{"formula": "YZr12C8O8", "sg": "No. 166", "xc": "DFT (r2SCAN)", "bulk modulus [GPa]": 137}
{"formula": "HgIn14Se14", "sg": "No. 146", "xc": "DFT (PBEsol)", "bulk modulus [GPa]": 13}
{"formula": "Y5Os4Ge10", "sg": "No. 127", "xc": "DFT (r2SCAN)", "bulk modulus [GPa]": 125}
{"formula": "Ta5SeS2", "sg": "No. 99", "xc": "r2SCAN+D4", "bulk modulus [GPa]": 77}
{"formula": "NaLi3S2", "sg": "P21/m", "xc": "DFT (r2SCAN)", "bulk modulus [GPa]": 41}
{"formula": "MgNi8Zn11Ge4", "sg": "No. 8", "xc": "r2SCAN+rVV10", "bulk modulus [GPa]": 134}
{"formula": "Sr3Se2Br2", "sg": "R-3m", "xc": "r2SCAN+rVV10", "bulk modulus [GPa]": 24}
{"formula": "Ba3IrC", "sg": "Pmmm", "xc": "DFT (r2SCAN)", "bulk modulus [GPa]": 26}
{"formula": "Ni4Al2Ti9O25", "sg": "P21/m", "xc": "DFT (r2SCAN)", "bulk modulus [GPa]": 189}
{"formula": "Sn2W8Se11S12", "sg": "No. 147", "xc": "r2SCAN+rVV10", "bulk modulus [GPa]": 46}
{"formula": "Ho3Ni6Ge2", "sg": "No. 229", "xc": "DFT (r2SCAN)", "bulk modulus [GPa]": 128}
{"formula": "NaPrBiScO6", "sg": "Pc", "xc": "DFT (r2SCAN)", "bulk modulus [GPa]": 137}
{"formula": "Al7O9N", "sg": "No. 12", "xc": "DFT (r2SCAN)", "bulk modulus [GPa]": 204}
{"formula": "LaZnSi", "sg": "No. 187", "xc": "DFT (r2SCAN)", "bulk modulus [GPa]": 81}
{"formula": "HfNi4Ag", "sg": "No. 216", "xc": "DFT (r2SCAN)", "bulk modulus [GPa]": 196}
{"formula": "NiPt4", "sg": "No. 166", "xc": "DFT (r2SCAN)", "bulk modulus [GPa]": 250}